HfO2 + 6.25 at.% Ba + 12.5 at.% Ta (cation basis), orthorhombic Pbca, antipolar, fully relaxed Hf26Ta4Ba2O64 supercell, one special quasi-random structure
functional: r²SCAN+rVV10
unit-cell volume per cation site: 33.56 Å3

Ga-Zn-O in the amorphous phase (Ga:Zn at. ratio 1:2), O atom (bonded to 1 Ga and 2 Zn; 3.16 Å from the defect) at an O vacancy (charge 0; the missing O was bonded to 1 Ga and 2 Zn; nearest metals Ga at 1.5 Å, Zn at 1.5 Å, Zn at 1.9 Å, Ga at 3.0 Å and Zn at 3.3 Å)
functional: r²SCAN
remark: not checked against measurements; a learned potential made the glass; with the core hole its sign may differ
initial-state ΔBE(O 1s) vs. the O mean in the defect-free film: -0.10 eV
O 1s BE shift (initial state only, same atom, defective minus pristine): -0.30 eV

SiO2(101) (α-cristobalite, 4.9 single silanols/nm²), band of the antisymmetric C-H stretch of CH3 bonded to N (the higher in wavenumber of 2 such; 6 modes per cell) at the reacting site after the step B-O-H* + Hf(NMe2)4 → B-O-Hf(NMe2)3* + HNMe2 (earlier: BCl3 binds at O-H and loses Cl as HCl, then H2O replaces the grafted group's Cl with OH, releasing HCl (twice)), lateral cell size 1.6 nm²
functional: r²SCAN+rVV10
remark: the product may have lower forms
avg. bond length (stretching bonds): 1.094 angstrom
Cartesian IFC between the bonded atoms in the bond direction: 29.3 eV/Å²

C in Fd-3m, Ge_C-Vac_C associate, charge +1, spin 1/2, about C2h symmetry, nucleus: C with 4 C at 1.54 to 1.56 Å, 2.46 Å from the atom with the most spin, mean of 2 alike
functional: r²SCAN on HSE06 geometries
remark: in a test radical the isotropic part was over 25% off the all-electron value
isotropic ¹³C hyperfine coupling constant: 11.0 MHz
axial component b of the carbon-13 hyperfine tensor (A∥ = a + 2b): 2.48 MHz